Within HSE06, the (B_Si + B_Si) complex in β-Si3N4 (charge -1, spin 1/2, about Cs symmetry, nucleus: N with 2 B at 1.71 to 1.73 Å and 1 Si at 1.81 Å, with the most spin) is found to have a principal ¹⁴N hyperfine value (smallest in size) of -2.64 MHz, a principal ¹⁴N hyperfine value (middle in size) of -2.90 MHz, a principal ¹⁴N hyperfine value (largest in size) of 117 MHz and a core-polarization part of the isotropic ¹⁴N hyperfine coupling of -40.5 MHz.